Calculated properties

EuGd(PO4)2 in I-4m2; r2SCAN meta-GGA; field gradient Vzz (Gd) -8.46 ×10²¹ V/m²; field gradient's asymmetry (Gd) 0.18; quadrupole coupling size (Gd) 260 MHz; highest NQR line (Gd) 131 MHz
CaMg2SbN in P4/mmm; r2SCAN meta-GGA; field gradient Vzz (Ca) -6.87 ×10²¹ V/m²; field gradient's asymmetry (Ca) 0.00; quadrupole coupling size (Ca) 6.77 MHz; highest NQR line (Ca) 1.45 MHz; field gradient Vzz (Mg) -4.08 ×10²¹ V/m²; field gradient's asymmetry (Mg) 0.10
Y2ZnSe in Cmcm; r2SCAN meta-GGA; field gradient Vzz (Zn) -3.56 ×10²¹ V/m²; field gradient's asymmetry (Zn) 0.60; quadrupole coupling size (Zn) 10.5 MHz; highest NQR line (Zn) 2.97 MHz; field gradient Vzz (Se) -3.44 ×10²¹ V/m²; field gradient's asymmetry (Se) 0.49
AgZn11Ga17 in Cm; r2SCAN meta-GGA; field gradient Vzz (Ag) -2.35 ×10²¹ V/m²; field gradient's asymmetry (Ag) 0.44
La3TiBi5 in P6_3/mcm; r²SCAN+rVV10; field gradient Vzz (La) 2.59 ×10²¹ V/m²; field gradient's asymmetry (La) 0.95; quadrupole coupling size (La) 12.9 MHz; highest NQR line (La) 2.49 MHz; field gradient Vzz (Ti) -3.47 ×10²¹ V/m²; field gradient's asymmetry (Ti) 0.00
CaPdAl11 in C2/m; r2SCAN meta-GGA; field gradient Vzz (Ca) -0.60 ×10²¹ V/m²; field gradient's asymmetry (Ca) 0.90; quadrupole coupling size (Ca) 0.592 MHz; highest NQR line (Ca) 0.116 MHz
Sc2Cu3 in Fdd2; r2SCAN meta-GGA; field gradient Vzz (Sc) 0.95 ×10²¹ V/m²; field gradient's asymmetry (Sc) 0.74; quadrupole coupling size (Sc) 5.06 MHz; highest NQR line (Sc) 1.02 MHz
Np2Pd2In in P4/mbm; r2SCAN meta-GGA; field gradient Vzz (Pd) 10.2 ×10²¹ V/m²; field gradient's asymmetry (Pd) 0.50; quadrupole coupling size (Pd) 163 MHz; highest NQR line (Pd) 46.8 MHz; field gradient Vzz (In) 5.98 ×10²¹ V/m²; field gradient's asymmetry (In) 0.22
CaPdBi2 in Cmcm; r²SCAN+rVV10; field gradient Vzz (Ca) 0.94 ×10²¹ V/m²; field gradient's asymmetry (Ca) 0.08; quadrupole coupling size (Ca) 0.929 MHz; highest NQR line (Ca) 0.199 MHz; field gradient Vzz (Pd) -1.08 ×10²¹ V/m²; field gradient's asymmetry (Pd) 0.36
Ti2FePt2CuAl2 in P-4m2; r2SCAN meta-GGA; field gradient Vzz (Cu) -0.28 ×10²¹ V/m²; field gradient's asymmetry (Cu) 0.00; quadrupole coupling size (Cu) 1.49 MHz; highest NQR line (Cu) 0.747 MHz; field gradient Vzz (Al) -0.49 ×10²¹ V/m²; field gradient's asymmetry (Al) 0.93
CsTc(O2)2NCl in P2_12_12_1; r2SCAN meta-GGA; field gradient Vzz (Cs) -3.37 ×10²¹ V/m²; field gradient's asymmetry (Cs) 0.98; quadrupole coupling size (Cs) 0.280 MHz; highest NQR line (Cs) 0.054 MHz; field gradient Vzz (Tc) 19.8 ×10²¹ V/m²; field gradient's asymmetry (Tc) 0.54
IrGe2 in Pnnm; r2SCAN meta-GGA; field gradient Vzz (Ge) -13.5 ×10²¹ V/m²; field gradient's asymmetry (Ge) 0.04; quadrupole coupling size (Ge) 63.8 MHz; highest NQR line (Ge) 10.6 MHz
CaLaAgF6 in P3; r2SCAN meta-GGA; field gradient Vzz (La) -1.80 ×10²¹ V/m²; field gradient's asymmetry (La) 0.00; quadrupole coupling size (La) 8.95 MHz; highest NQR line (La) 1.92 MHz
ScMn5Ga7 in Imm2; r2SCAN meta-GGA; field gradient Vzz (Sc) 1.54 ×10²¹ V/m²; field gradient's asymmetry (Sc) 0.09; quadrupole coupling size (Sc) 8.21 MHz; highest NQR line (Sc) 1.76 MHz
Y2ScHfP4 in P2/m; r2SCAN meta-GGA; field gradient Vzz (Sc) 0.39 ×10²¹ V/m²; field gradient's asymmetry (Sc) 0.68; quadrupole coupling size (Sc) 2.08 MHz; highest NQR line (Sc) 0.425 MHz; field gradient Vzz (Hf) 2.69 ×10²¹ V/m²; field gradient's asymmetry (Hf) 0.83
Bi2SbTe3 in P-3m1; r²SCAN+rVV10; field gradient Vzz (Sb) -7.05 ×10²¹ V/m²; field gradient's asymmetry (Sb) 0.00; quadrupole coupling size (Sb) 92.6 MHz; highest NQR line (Sb) 27.8 MHz
C14H16F5N3O in P-1; r²SCAN+rVV10; field gradient Vzz (O) 20.8 ×10²¹ V/m²; field gradient's asymmetry (O) 0.96; quadrupole coupling size (O) 12.9 MHz; highest NQR line (O) 3.43 MHz
AlSnSbO6 in P-31c; r2SCAN meta-GGA; field gradient Vzz (Sb) 4.24 ×10²¹ V/m²; field gradient's asymmetry (Sb) 0.00; quadrupole coupling size (Sb) 55.7 MHz; highest NQR line (Sb) 16.7 MHz; field gradient Vzz (O) -10.6 ×10²¹ V/m²; field gradient's asymmetry (O) 0.77
MgAg2Sb in P4/mmm; r2SCAN meta-GGA; field gradient Vzz (Sb) 18.0 ×10²¹ V/m²; field gradient's asymmetry (Sb) 0.00; quadrupole coupling size (Sb) 237 MHz; highest NQR line (Sb) 71.1 MHz
Na3Fe(BO3)(PO4) in P2_1/m; r²SCAN+U; field gradient Vzz (Fe) 4.49 ×10²¹ V/m²; field gradient's asymmetry (Fe) 0.95; field gradient Vzz (B) 2.60 ×10²¹ V/m²; field gradient's asymmetry (B) 0.34; quadrupole coupling size (B) 2.55 MHz; highest NQR line (B) 1.30 MHz
Cu2MnTe3 in P2_1/m; r²SCAN+rVV10; field gradient Vzz (Mn) -0.96 ×10²¹ V/m²; field gradient's asymmetry (Mn) 0.05; quadrupole coupling size (Mn) 7.64 MHz; highest NQR line (Mn) 2.29 MHz
KTlReCl6 in P-31c; r²SCAN+rVV10; field gradient Vzz (Re) 0.127 ×10²¹ V/m²; field gradient's asymmetry (Re) 0.00; quadrupole coupling size (Re) 5.96 MHz; highest NQR line (Re) 1.79 MHz; field gradient Vzz (Cl) 15.2 ×10²¹ V/m²; field gradient's asymmetry (Cl) 0.15
Sn5AsTe4 in I4; r²SCAN+rVV10; field gradient Vzz (As) -2.60 ×10²¹ V/m²; field gradient's asymmetry (As) 0.00; quadrupole coupling size (As) 19.6 MHz; highest NQR line (As) 9.78 MHz; field gradient Vzz (Te) -4.89 ×10²¹ V/m²; field gradient's asymmetry (Te) 0.44
PdZn3 in Pmmn; r2SCAN meta-GGA; field gradient Vzz (Pd) -2.43 ×10²¹ V/m²; field gradient's asymmetry (Pd) 0.44; quadrupole coupling size (Pd) 38.7 MHz; highest NQR line (Pd) 11.2 MHz
NH4GaF4 in I4/mcm; r²SCAN+rVV10; field gradient Vzz (N) 0.29 ×10²¹ V/m²; field gradient's asymmetry (N) 0.00; quadrupole coupling size (N) 0.144 MHz; highest NQR line (N) 0.108 MHz; field gradient Vzz (H) 3.18 ×10²¹ V/m²; field gradient's asymmetry (H) 0.05
SrPd4Zn6 in P-6m2; r2SCAN meta-GGA; field gradient Vzz (Sr) -3.83 ×10²¹ V/m²; field gradient's asymmetry (Sr) 0.00; quadrupole coupling size (Sr) 28.2 MHz; highest NQR line (Sr) 4.70 MHz
Nb2PTe2 in R-3m; r²SCAN+rVV10; field gradient Vzz (Nb) -2.05 ×10²¹ V/m²; field gradient's asymmetry (Nb) 0.00; quadrupole coupling size (Nb) 15.8 MHz; highest NQR line (Nb) 2.64 MHz; field gradient Vzz (P) 0.95 ×10²¹ V/m²; field gradient's asymmetry (P) 0.00
Mg2Pd4SnSb in R-3m; r2SCAN meta-GGA; field gradient Vzz (Mg) 0.04 ×10²¹ V/m²; field gradient Vzz (Sn) -0.79 ×10²¹ V/m²; field gradient's asymmetry (Sn) 0.00; field gradient Vzz (Sb) 1.47 ×10²¹ V/m²; field gradient's asymmetry (Sb) 0.00; quadrupole coupling size (Sb) 19.3 MHz
NaClF5 in Cmcm; r2SCAN meta-GGA; field gradient Vzz (Na) 0.63 ×10²¹ V/m²; field gradient's asymmetry (Na) 0.65; quadrupole coupling size (Na) 1.59 MHz; highest NQR line (Na) 0.847 MHz; field gradient Vzz (Cl) -47.1 ×10²¹ V/m²; field gradient's asymmetry (Cl) 0.01
C3H18N3Na3O9S3 in R-3; r²SCAN+rVV10; field gradient Vzz (N) -6.41 ×10²¹ V/m²; field gradient's asymmetry (N) 0.53; quadrupole coupling size (N) 3.17 MHz; highest NQR line (N) 2.80 MHz; field gradient Vzz (S) 20.2 ×10²¹ V/m²; field gradient's asymmetry (S) 0.69
ZnBe3Se4 in P-43m; r2SCAN meta-GGA; field gradient Vzz (Zn) 0.00 ×10²¹ V/m²; field gradient Vzz (Be) -0.092 ×10²¹ V/m²; field gradient's asymmetry (Be) 0.00; quadrupole coupling size (Be) 0.118 MHz; highest NQR line (Be) 0.059 MHz; field gradient Vzz (Se) -1.61 ×10²¹ V/m²
RuSe in P4/nmm; r²SCAN+rVV10; field gradient Vzz (Ru) 3.65 ×10²¹ V/m²; field gradient's asymmetry (Ru) 0.00; quadrupole coupling size (Ru) 40.6 MHz; highest NQR line (Ru) 12.2 MHz; field gradient Vzz (Se) -10.1 ×10²¹ V/m²; field gradient's asymmetry (Se) 0.00